rhombohedral K₂Ba₅F₁₂ (R3̄m, rhombohedral) | r²SCAN+rVV10 | net magnetization 0.00 Bohr magnetons per atom
monoclinic Os₄ZnAl₆Si (P2, monoclinic) | DFT-r2SCAN | net magnetization 0.00 Bohr magnetons per atom
tetragonal La₂SbN (P4/nmm, tetragonal) | DFT-r2SCAN | net magnetization 0.00 Bohr magnetons per atom
Fe3CrO6 (I-4m2) | r²SCAN+U | net magnetization 0.00 Bohr magnetons per atom